Calculated properties

Calculations on Ti$_{3}$Co$_{2}$Cu (space group P4/mmm, #123) (-3% biaxial strain in the (001) plane) with r2SCAN+SOC yield a theoretical band gap of 0.00 eV.

Calculations on CsNaLiTaS$_{4}$ (space group I$\bar{4}$, #82) (at 2 GPa) with PBEsol yield a static dielectric constant of 7.9.

Calculations on CsKHgTe (space group F$\bar{4}$3m, #216) with PET-OMat-S (machine-learned potential) yield a shear modulus (Hill average) of 5.32 GPa, a Young's modulus (Hill average) of 13.87 GPa, an elastic constant C11 of 19.28 GPa, an elastic constant C12 of 8.02 GPa, an elastic constant C44 of 5.12 GPa and a Poisson's ratio (Hill average) of 0.304.

Calculations on PdP2 (space group C2/c) with GW (G0W0@r2SCAN) yield a theoretical smallest direct gap of 0.984 eV.